Calculated properties

compound & symmetry & method & result \\
\hline
trigonal PbHgMnCl6 & P-31c, No. 163 & r2SCAN+U+rVV10 & shortest Mn–Cl distance 2.54 Å; shortest Hg–Cl distance 2.67 Å; shortest Pb–Cl distance 2.89 Å \\
orthorhombic SrAl4S7 & Pmn21, No. 31 & r²SCAN & average volume per atom 23.1 Å³ per atom \\
orthorhombic SrCu3In3 & Pmmn, No. 59 & r²SCAN & partial DOS of Sr 4d states at E_F per eV and Sr atom 0.37; partial DOS of Cu 3d states at E_F per eV and Cu atom 0.077; partial DOS of In 5s states at E_F per eV and In atom 0.062; partial DOS of In 5p states at E_F per eV and In atom 0.36 \\
tetragonal CsKU2O7 & P4/mmm, No. 123 & r²SCAN & electron DOS mass m_de 16 m₀; effective DOS N_c (T = 300 K) 1.6e+21 per cm³; energy separation between the two lowest conduction bands 0.00 eV; m_h 1.3 m₀; effective hole mass for density of states calculations 1.4 m₀; N_V (300 K) 4.2e+19 per cm³ \\